DFT results

| Formula | Space group | Method | Calculated smallest valence-to-conduction band separation at the same k-point [eV] |
|---|---|---|---|
| AgZn2F6 | P42/mnm, No. 136 | HSE06 | 2.55 |
| α-Mg2C3 | - | HSE06 | 3.52 |
| Au3AlO4 | Cmmm, No. 65 | HSE06 | 1.08 |
| Ba8CaCdSc2Ru2Mo2O24 | Pmm2, No. 25 | r²SCAN+U+rVV10 | 1.41 |